crystal & case & theory & remark & result \\
\hline
the reaction Ru(cymene)(chd)* → Ru(cyclo[C(C(CH3)2)CHCHC(CH3)CHCH])(chd)* + H* on Ru(0001) precovered with 5.7 CO per nm² & 1.59 nm² cell, chd: 1,3-cyclohexadiene, cymene: p-cymene & harmonic transition-state theory on r2SCAN+rVV10//rev-vdW-DF2 & the same calculation in rev-vdW-DF2 missed its lab check on clean surfaces' barriers; any barrier to entering the layer is left out; may be too fast, as any rise to the separated fragments isn't counted & decadic logarithm of the reactive sticking coefficient at 300 °C in the absence of blocking by the layer 0.0 \\
the reaction MoO2I2* → MoOI2* + O* on Mo(321) precovered with 5.4 Si per nm² & 1.11 nm² cell & harmonic transition-state theory on optB88-vdW//rev-vdW-DF2 & the same calculation in rev-vdW-DF2 missed its lab check on clean surfaces' barriers; may be too fast, as any rise to the separated fragments isn't counted & log10 of the reaction probability per gas-surface collision at 300 °C 0.0 \\
HCOOH* → COOH* + H* on Rh(211) already carrying 5.6 × 10¹⁴ Cl adatoms/cm² & lateral cell area: 1.07 nm² & harmonic transition-state theory on r2SCAN+rVV10//rev-vdW-DF2 & the same calculation in rev-vdW-DF2 missed its lab check on clean surfaces' barriers; the barrier may be too high, as the path starts above the reactants' lowest state; any barrier to entering the layer is left out; the slab's lower magnetic state isn't used & decadic logarithm of the reactive sticking coefficient at 300 °C in the absence of blocking by the layer -2.6 \\
the reaction Si3H8* → SiH3SiH2SiH2* + H* on Ni/Si-terminated NiSi(111) precovered with 2.6 PF3 per nm² & 1.16 nm² cell & harmonic transition-state theory on RPBE//rev-vdW-DF2 & any barrier to entering the layer is left out & decadic logarithm of the reactive sticking coefficient at 300 °C in the absence of blocking by the layer -14.8 \\
the reaction SiH2Cl2* → SiHCl2* + H* on Si-terminated Mo3Si(110) precovered with 17.0 O per nm² & 1.35 nm² cell & harmonic transition-state theory on optB88-vdW//rev-vdW-DF2 & the same calculation in rev-vdW-DF2 missed its lab check on clean surfaces' barriers; the layer has a lower arrangement that the search missed; the barrier may be too high, as the path starts above the reactants' lowest state; the surface itself rearranges; counts from the reactant's rearranged layer; the top may be too high, as its layer is in a higher form than the reactant's; the search may have missed a lower arrangement of the layer; may include a further rebuilding of the surface & decadic logarithm of the reactive sticking coefficient at 300 °C in the absence of blocking by the layer -56.6 \\
decomposition of WF$_6$* to WF$_5$* + F* over silicon-terminated tetragonal WSi$_2$(112) with preadsorbed hydrogen (7.2 atoms/nm²) & lateral cell area: 1.24 nm² & harmonic transition-state theory on optB88-vdW//rev-vdW-DF2 & the same calculation in rev-vdW-DF2 missed its lab check on clean surfaces' barriers; the layer rearranges into a higher form than its reference, and a lower one may exist; any barrier to entering the layer is left out; only an estimate, as no saddle converged; may be too fast, as any rise to the separated fragments isn't counted & decadic logarithm of the reactive sticking coefficient at 300 °C in the absence of blocking by the layer -1.0 \\
reaction TiI4* → TiI3* + I* on Al-terminated γ-TiAl(110) precovered with 3.7 CH3CH(CH2)CH3 per nm² & lateral cell area: 1.37 nm² & harmonic transition-state theory on rev-vdW-DF2 & this method missed its lab check on clean surfaces' barriers; the surface itself rearranges; the layer rearranges into a higher form than its reference, and a lower one may exist; may include a further rebuilding of the surface; may be too fast, as any rise to the separated fragments isn't counted; DFT didn't follow the whole path & decadic logarithm of the reactive sticking coefficient at 300 °C in the absence of blocking by the layer -11.4 \\
the reaction Ni(PF3)4* → Ni(PF3)3* + PF3* on Al/Ni-terminated NiAl(110) precovered with 12.2 Al per nm² & 1.64 nm² cell & harmonic transition-state theory on r2SCAN+rVV10//rev-vdW-DF2 & the same calculation in rev-vdW-DF2 missed its lab check on clean surfaces' barriers; may be too fast, as any rise to the separated fragments isn't counted & log10 of the reaction probability per gas-surface collision at 300 °C -10.4 \\
the reaction Sc(N(CH3)2)3* → Sc(N(CH3)2)2* + N(CH3)2* on Al/Sc-terminated Al3Sc(111) precovered with 3.4 CH3CH(CH2)CH3 per nm² & 2.03 nm² cell & harmonic transition-state theory on RPBE//rev-vdW-DF2 & the saddle has no imaginary mode on a rigid slab; may be too fast, as any rise to the separated fragments isn't counted & decadic logarithm of the reactive sticking coefficient at 300 °C in the absence of blocking by the layer -48.3 \\
the reaction HCOOH* → HCOO* + H* on Ir(211) precovered with 1.6 acac per nm² & 1.82 nm² cell, acac: acetylacetonate & harmonic transition-state theory on rev-vdW-DF2 & this method missed its lab check on clean surfaces' barriers; the layer has a lower arrangement that the search missed; counts from the reactant's rearranged layer; the top may be too high, as its layer is in a higher form than the reactant's; the search may have missed a lower arrangement of the layer; any barrier to entering the layer is left out & decadic logarithm of the reactive sticking coefficient at 300 °C in the absence of blocking by the layer 0.0 \\
the reaction HCl* → Cl* + H* on Si-terminated NiSi2(111) precovered with 5.2 Cl per nm² & 1.15 nm² cell & harmonic transition-state theory on r2SCAN+rVV10//rev-vdW-DF2 & the same calculation in rev-vdW-DF2 missed its lab check on clean surfaces' barriers; any barrier to entering the layer is left out & decadic logarithm of the reactive sticking coefficient at 300 °C in the absence of blocking by the layer -2.0 \\
the reaction SiH3CH3* → CH3* + SiH3* on Si-terminated NbSi2(10-12) precovered with 7.8 CH3 per nm² & 1.53 nm² cell & harmonic transition-state theory on RPBE//rev-vdW-DF2 & the barrier may be far too high, as the path may not begin at the reactant's lowest pose; the surface itself rearranges; the layer rearranges into a higher form than its reference, and a lower one may exist; may include a further rebuilding of the surface; only an estimate, as no saddle converged & decadic logarithm of the reactive sticking coefficient at 300 °C in the absence of blocking by the layer -26.5 \\
elementary step SiH$_2$Cl$_2$* → SiH$_2$Cl* + Cl* on the F-precovered (5.1 per nm²) Si-terminated IrSi(011) surface, axes b < a < c & lateral cell area: 1.57 nm² & harmonic transition-state theory on optB88-vdW//rev-vdW-DF2 & the same calculation in rev-vdW-DF2 missed its lab check on clean surfaces' barriers; any barrier to entering the layer is left out; only an estimate, as no saddle converged & decadic logarithm of the reactive sticking coefficient at 300 °C in the absence of blocking by the layer -5.1 \\
Si$_3$H$_8$* → SiH$_3$SiHSiH$_3$* + H* on the Ni-terminated (100) surface of δ-Ni$_2$Si (b < a < c setting) with 2.9 PF$_3$/nm² preadsorbed & lateral cell area: 1.05 nm² & harmonic transition-state theory on RPBE//rev-vdW-DF2 & the layer rearranges into a higher form than its reference, and a lower one may exist & decadic logarithm of the reactive sticking coefficient at 300 °C in the absence of blocking by the layer 0.0 \\
decomposition of SiHCl$_3$* to SiHCl$_2$* + Cl* over silicon-terminated tetragonal MoSi$_2$(112) with preadsorbed oxygen (12.1 atoms/nm²) & lateral cell area: 1.24 nm² & harmonic transition-state theory on RPBE//rev-vdW-DF2 & the layer has a lower arrangement that the search missed; the surface itself rearranges; may include a further rebuilding of the surface; the barrier may be too low, as DFT didn't follow the whole path & decadic logarithm of the reactive sticking coefficient at 300 °C in the absence of blocking by the layer -19.4 \\
elementary step Al(C$_2$H$_5$)$_3$* ⟶ Al(C$_2$H$_5$)$_2$* + C$_2$H$_5$* on Al$_3$Ta(110) (Al termination) precovered with 2.9 N(CH$_3$)$_2$/nm² & lateral cell area: 1.4 nm² & harmonic transition-state theory on optB88-vdW//rev-vdW-DF2 & the same calculation in rev-vdW-DF2 missed its lab check on clean surfaces' barriers; the layer rearranges into a higher form than its reference, and a lower one may exist; any barrier to entering the layer is left out; may be too fast, as any rise to the separated fragments isn't counted & decadic logarithm of the reactive sticking coefficient at 300 °C in the absence of blocking by the layer -2.2 \\
Cl loss from SiHCl$_3$* to give SiHCl$_2$* and Cl* on the Si-terminated (10-12) facet of TaSi$_2$ already carrying 15.7 F adatoms per nm² & lateral cell area: 1.53 nm² & harmonic transition-state theory on r2SCAN+rVV10//rev-vdW-DF2 & the same calculation in rev-vdW-DF2 missed its lab check on clean surfaces' barriers; the layer has a lower arrangement that the search missed; the surface itself rearranges; counts from the reactant's rearranged layer; the top may be too high, as its layer is in a higher form than the reactant's; the search may have missed a lower arrangement of the layer; may include a further rebuilding of the surface; further bonds break past the saddle & decadic logarithm of the reactive sticking coefficient at 300 °C in the absence of blocking by the layer -27.6 \\
the reaction Si2Cl6* → SiCl2SiCl3* + Cl* on Si-terminated CoSi2(111) precovered with 3.4 (Cp) per nm² & 1.49 nm² cell & harmonic transition-state theory on RPBE//rev-vdW-DF2 & the surface itself rearranges; the search may have missed a lower arrangement of the layer; the barrier may be too low, as DFT didn't follow the whole path; may be too fast, as any rise to the separated fragments isn't counted & decadic logarithm of the reactive sticking coefficient at 300 °C in the absence of blocking by the layer -23.1 \\
the reaction Cu(hfac)(cod)* → Cu(CF3C(O)CC(CF3)O)(cod)* + H* on Al-terminated θ-CuAl2(001) precovered with 1.6 CH3CH(CH2)CH3 per nm² & 1.83 nm² cell, cod: 1,5-cyclooctadiene, hfac: hexafluoroacetylacetonate & harmonic transition-state theory on rev-vdW-DF2 & this method missed its lab check on clean surfaces' barriers; the layer has a lower arrangement that the search missed; the layer rearranges into a lower form than its reference; may be too fast, as any rise to the separated fragments isn't counted & decadic logarithm of the reactive sticking coefficient at 300 °C in the absence of blocking by the layer 0.0 \\
the reaction AlCl3* → AlCl2* + Cl* on Al-terminated RuAl(100) precovered with 2.5 acac per nm² & 1.61 nm² cell, acac: acetylacetonate & harmonic transition-state theory on r2SCAN+rVV10//rev-vdW-DF2 & the same calculation in rev-vdW-DF2 missed its lab check on clean surfaces' barriers; the saddle has no imaginary mode on a rigid slab; any barrier to entering the layer is left out; may be too fast, as any rise to the separated fragments isn't counted & decadic logarithm of the reactive sticking coefficient at 300 °C in the absence of blocking by the layer 0.0 \\
the reaction AlI3* → AlI2* + I* on Al-terminated Al3Ti(110) precovered with 17.9 Ti per nm² & 1.4 nm² cell & harmonic transition-state theory on rev-vdW-DF2 & this method missed its lab check on clean surfaces' barriers; the surface itself rearranges; the program warned about an electronic state; the saddle is mainly another motion than the bond's breaking; may be too fast, as any rise to the separated fragments isn't counted; further bonds break past the saddle & log10 of the reaction probability per gas-surface collision at 300 °C 0.0 \\
the reaction SiHCl3* → SiCl3* + H* on Si-terminated C54-TiSi2(111) precovered with 5.9 I per nm² & 1.36 nm² cell & harmonic transition-state theory on RPBE//rev-vdW-DF2 & the layer has a lower arrangement that the search missed; the barrier may be too high, as the path starts above the reactants' lowest state; the surface itself rearranges; the layer rearranges into a higher form than its reference, and a lower one may exist; may be too fast, as any rise to the separated fragments isn't counted & decadic logarithm of the reactive sticking coefficient at 300 °C in the absence of blocking by the layer -31.2 \\
dissociation Si$_3$H$_8$* → SiH$_3$SiHSiH$_3$* + H* on the mixed Ru/Si-terminated RuSi(110) surface (CsCl structure) precovered with 6.2 CO per nm² & lateral cell area: 0.97 nm² & harmonic transition-state theory on rev-vdW-DF2 & this method missed its lab check on clean surfaces' barriers; the barrier may be too high, as the path starts above the reactants' lowest state & decadic logarithm of the reactive sticking coefficient at 300 °C in the absence of blocking by the layer -1.9 \\